Compound  Space group  Functional  Result
C6H9IO4  P2_12_12_1, no. 19  r²SCAN+rVV10  electrons per atom (filled shells, C 2p) 2.6; band centre from the valence band top (filled shells, C 2p) -5.55 eV; electrons per atom (filled shells, H 1s) 0.6; band centre from the valence band top (filled shells, H 1s) -5.63 eV; electrons per atom (filled shells, O 2p) 4.6; band centre from the valence band top (filled shells, O 2p) -3.86 eV
CsPCl4  C2/m  r²SCAN+SOC  valence spin splitting 0.00 meV; valence spin splitting coefficient α 0.00 eV Å; conduction spin splitting 0.00 meV; conduction spin splitting coefficient α 0.00 eV Å
TlCuPO4  C2/c, no. 15  r²SCAN+U  field gradient Vzz (Tl) -10.1 ×10²¹ V/m²; field gradient's asymmetry (Tl) 0.58; field gradient Vzz (Cu) -8.89 ×10²¹ V/m²; field gradient's asymmetry (Cu) 0.32; quadrupole coupling size (Cu) 47.3 MHz; highest NQR line (Cu) 24.0 MHz
V2ZnAl  P4/mmm  r²SCAN  interband ε2 (3 eV) 20; interband ε2 (5 eV) 7.2
Ca3Bi5  I-4m2, no. 119  r²SCAN+rVV10  interband ε2 (3 eV) 9.5; interband ε2 (5 eV) 5.4
CdAl4O7  C2/c, no. 15  r²SCAN  mean Bader charge (Cd) 1.37 e; mean Bader charge (Al) 2.57 e; mean Bader charge (O) -1.66 e
Cs2GaTiBr6  Immm, no. 71  r²SCAN+U+rVV10 shifted to the HSE06 gap  refractive index at 589 nm (along a) 2.19; refractive index at 589 nm (along b) 2.18; refractive index at 589 nm (along c) 2.17
AcSeS  P2_1/c, no. 14  r²SCAN+rVV10  mean Bader basin volume (Ac) 23.6 Å³; mean Bader basin volume (Se) 26.3 Å³; mean Bader basin volume (S) 29.6 Å³
ZnGaAl2  P4/mmm  r²SCAN  resistivity times mean free path along worst axis 6.22 ×10⁻¹⁶ Ω m²
Cs8Bi2Te  Immm, no. 71  r²SCAN+rVV10  hole mass (along b) 1.0 m_e; hole mass (along a) 1.3 m_e; hole mass (along c) 3.5 m_e
RbTlCaBr6  P-31c, no. 163  r²SCAN+SOC  valence spin splitting 0.00 meV; valence spin splitting coefficient α 0.00 eV Å; conduction spin splitting 0.00 meV; conduction spin splitting coefficient α 0.00 eV Å
Cu2NiIrO6  R3, no. 146  r²SCAN+U  magnetisation 0.12 T; spin polarisation at Fermi level 100 %
As2Se2Cl  P-1, no. 2  r²SCAN+rVV10  energy of formation -0.27 eV/atom
K2Li4SbAs  Pmm2  r²SCAN  electrons per atom (filled shells, K 3p) 6.0; band centre from the valence band top (filled shells, K 3p) -14.93 eV; electrons per atom (filled shells, Sb 5s) 1.7; band centre from the valence band top (filled shells, Sb 5s) -8.23 eV; electrons per atom (filled shells, Sb 5p) 4.9; band centre from the valence band top (filled shells, Sb 5p) -1.30 eV
LaNbRh2Bi2  Pmn2_1, no. 31  r²SCAN  field gradient Vzz (La) -4.75 ×10²¹ V/m²; field gradient's asymmetry (La) 0.61; quadrupole coupling size (La) 23.6 MHz; highest NQR line (La) 4.87 MHz; field gradient Vzz (Nb) 1.54 ×10²¹ V/m²; field gradient's asymmetry (Nb) 0.06
MnTiTe4  P-3m1, no. 164  r²SCAN+rVV10  log moment slope with log volume 0.88; hydrostatic bulk modulus 27.1 GPa